Calculated properties

| crystal | symmetry | method | result | lab value |
|---|---|---|---|---|
| Na2Zn2(C2O4)3·2H2O | P21/c, No. 14 | r²SCAN+rVV10 | effective mass of electrons at an angle of 19° to [10−1] 12 m0; electron effective mass m_e* along the b direction 17 m0; effective mass of electrons at an angle of 11° to [101] 34 m0 | - |
| BaLaScO4 | I4mm | DFT (r2SCAN) | m_e* in the ab plane 0.60 m0; electron m* (∥ c) 0.93 m0 | - |
| Ba6N3H2Cl | P-3m1, No. 164 | r²SCAN+rVV10 | m_e* in the ab plane 0.72 m0; electron m* (∥ c) 1.0 m0 | - |
| La3Al2TiO9 | C2/m | r²SCAN+U | effective mass of electrons at an angle of 11° to [10−1] 0.55 m0; electron effective mass at 24° from c* 0.65 m0; electron effective mass m_e* along the b direction 0.68 m0 | - |
| ThSrNa2Te4 | P2/m, No. 10 | r²SCAN+rVV10 | electron effective mass m_e* along the b direction 0.45 m0; m_e* along [101] 0.57 m0; m_e* along [10−1] 4.0 m0 | - |
| NpCrSrO6 | P-31c, No. 163 | DFT (r2SCAN) | m_e* in the ab plane 4.6 m0 | - |
| AgCu4P3O12 | C2/c, No. 15 | DFT (r2SCAN) | electron eff. mass (5° off the (100) normal) 6.7 m0 | - |
| RbCO2N5 | Cc | DFT (r2SCAN) | electron m* (∥ c) 6.5 m0 | - |
| UBr4F | I4/m, No. 87 | r²SCAN+rVV10 | electron m* (∥ c) 8.8 m0 | - |
| yavapaiite-type BaMoP2O8 | - | r²SCAN+U | electron effective mass along a 4.2 m0; electron effective mass m_e* along the b direction 10 m0 | - |
| CeLa3O6 | R-3, No. 148 | r²SCAN+U | m_e* in the ab plane 0.67 m0; electron m* (∥ c) 0.56 m0 | - |
| C14H15N3S | P-1, No. 2 | r²SCAN+rVV10 | effective electron mass at 18° to the b* axis 1.3 m0; effective mass of electrons at an angle of 12° to [1−11] 1.8 m0; effective mass of electrons at an angle of 11° to [10−1] 5.0 m0 | - |
| Sc3BiS6 | P21/m, No. 11 | DFT (r2SCAN) | electron effective mass m_e* along the b direction 0.53 m0; electron effective mass at 2° from the c axis 2.2 m0; electron eff. mass (2° off the (100) normal) 12 m0 | - |
| Al4PbBaO8 | Imm2, No. 44 | DFT (r2SCAN) | electron m* (∥ c) 0.98 m0; electron effective mass m_e* along the b direction 1.5 m0; electron effective mass along a 1.7 m0 | - |
| NpScBa2O6 | C2/m, No. 12 | DFT (r2SCAN) | electron effective mass in a direction tilted 7 degrees from the a axis 2.8 m0; electron effective mass m_e* along the b direction 4.0 m0; electron effective mass at 7° from c* 4.1 m0 | - |
| BaSb2Te4 | Cmcm | r²SCAN+rVV10 | electron effective mass along a 0.12 m0; electron effective mass m_e* along the b direction 0.19 m0; electron m* (∥ c) 0.43 m0 | - |
| Na3NpHf2N6 | C2/m | DFT (r2SCAN) | electron effective mass at 11° from the c axis 11 m0; electron eff. mass (11° off the (100) normal) 27 m0; electron effective mass m_e* along the b direction 33 m0 | - |
| W2AcYN6 | C2/c, No. 15 | DFT (r2SCAN) | electron effective mass at 24° from the c axis 1.9 m0; electron effective mass m_e* along the b direction 3.3 m0; effective mass of electrons at an angle of 7° to [101] 3.5 m0 | - |
| NpBeBa2S5 | Cmc21, No. 36 | r²SCAN+rVV10 | electron effective mass along a 3.5 m0; electron effective mass m_e* along the b direction 26 m0 | - |
| CrPTeS3 | C2/m, No. 12 | r²SCAN+rVV10 | electron effective mass along a 0.39 m0; electron effective mass m_e* along the b direction 0.71 m0; electron m* (∥ c) 6.2 m0 | - |
| anatase TiO2 | - | DFT (r2SCAN) | m_e* in the ab plane 0.46 m0; electron m* (∥ c) 4.3 m0 | electron mass = 1 m_e (anatase, single crystal), electron mass = 1 m_e (anatase, approximate) |
| VHg3Te2F6 | C2/m, No. 12 | r²SCAN+U | electron effective mass m_e* along the b direction 6.0 m0; effective mass of electrons at an angle of 20° to [10−1] 8.2 m0; effective mass of electrons at an angle of 28° to [101] 16 m0 | - |
| BaO10 | P4/mcc, No. 124 | r²SCAN+rVV10 | m_e* in the ab plane 3.0 m0; electron m* (∥ c) 4.0 m0 | - |
| CeCa2LiTe4 | P2/m, No. 10 | r²SCAN+rVV10 | m_e* along [101] 0.36 m0; electron effective mass m_e* along the b direction 0.42 m0; m_e* along [10−1] 4.3 m0 | - |